compound & system & theory & remark & result \\
\hline
HCl/m-WO3(001) at a coverage of 0.9 HCl per nm², starting from the clean surface & 1.08 nm² cell & r2SCAN+rVV10 & - & mean Bader charge (added Cl bonded to 1 W) -0.58 e; mean Cl-W bond length (added Cl bonded to 1 W) 2.518 Å \\
niobium (110) surface, bare before adsorption, with 4.3 × 10¹⁴ I atoms/cm² adsorbed & 0.92 nm² cell & r2SCAN+rVV10 & - & mean Bader charge (added I bonded to 2 Nb) -0.59 e; mean I-Nb bond length (added I bonded to 2 Nb) 2.852 Å \\
partially Br-exchanged GaN(10-10) (6.1 NH2 per nm² replaced by Br), originally with one NH2 on each top Ga and one H on each top N & 0.99 nm² cell & r2SCAN+rVV10 & - & mean Bader charge (added Br bonded to 1 Ga) -0.54 e; mean Br-Ga bond length (added Br bonded to 1 Ga) 2.313 Å \\
W(110), with half a layer of O in threefold hollows (2×1), after adsorbing 10.6 F per nm² & 1.13 nm² cell & r2SCAN+rVV10 & a rebuilt layer, which a real surface needn't reach & mean Bader charge (added F bonded to 1 W) -0.59 e; mean F-W bond length (added F bonded to 1 W) 1.845 Å \\
4H-SiC(0001) surface with every top Si atom bearing one H, once 3.1 HCl/nm² have been adsorbed & 0.98 nm² cell & r2SCAN+rVV10 & a rebuilt layer, which a real surface needn't reach; on the hexagonally stacked one of this polytype's two terraces & mean Bader charge (added H bonded to 1 C) 0.03 e; mean H-C bond length (added H bonded to 1 C) 1.092 Å \\
I adsorbed on clean InP(110), coverage 2.7 nm⁻² & 1.47 nm² cell & r2SCAN+rVV10 & a rebuilt layer, which a real surface needn't reach & mean Bader charge (added I bonded to 2 In) -0.43 e; mean I-In bond length (added I bonded to 2 In) 2.887 Å \\
gold (111) surface, bare before adsorption, with 3.4 × 10¹⁴ F atoms/cm² adsorbed & 0.87 nm² cell & r2SCAN+rVV10 & - & mean Bader charge (added F bonded to 3 Au, in an fcc hollow) -0.64 e; mean F-Au bond length (added F bonded to 3 Au, in an fcc hollow) 2.342 Å \\
NH2/NH-terminated β-Si3N4(10-10) (4.5/4.5 per nm²) after swapping 0.8 NH2 per nm² for F & 1.32 nm² cell & r2SCAN+rVV10 & - & mean Bader charge (added F bonded to 1 Si) -0.89 e; mean F-Si bond length (added F bonded to 1 Si) 1.617 Å \\
initially bare Rh(100), after adsorbing 10.5 Br per nm² & 1.15 nm² cell & r2SCAN+rVV10 & a rebuilt layer, which a real surface needn't reach; its electronic state is in doubt; r2SCAN+rVV10's magnetism here may be an artefact & mean Bader charge (added Br bonded to 4 Rh) -0.21 e; mean Br-Rh bond length (added Br bonded to 4 Rh) 2.585 Å \\
bare TaN(100) in the cubic structure following hydrogen adsorption, 20.8 × 10¹⁴ cm⁻² H added & 0.77 nm² cell & r2SCAN+rVV10 & a rebuilt layer, which a real surface needn't reach; r2SCAN+rVV10's magnetism here may be an artefact; the slab may be too thin; the starting surface has a lower form & mean Bader charge (added H bonded to 2 Ta) -0.44 e; mean H-Ta bond length (added H bonded to 2 Ta) 1.922 Å \\
silver (111) surface, bare before adsorption, with 6.9 × 10¹⁴ F atoms/cm² adsorbed & 0.86 nm² cell & r2SCAN+rVV10 & - & mean Bader charge (added F bonded to 3 Ag, in an fcc hollow) -0.68 e; mean F-Ag bond length (added F bonded to 3 Ag, in an fcc hollow) 2.255 Å \\